Computed values

| Crystal | Space group | Method | ΔHf [eV per atom] |
|---|---|---|---|
| triclinic ClF5Sr | P-1, triclinic | PBE0 | -2.04 |
| cubic In3O4 | Fd-3m, cubic | DFT-r2SCAN | -1.65 |
| trigonal Be2MgO8V2 | P-3, trigonal | DFT-r2SCAN | -2.76 |
| MgZn2As2 | I41/acd | r2SCAN+rVV10 | -0.39 |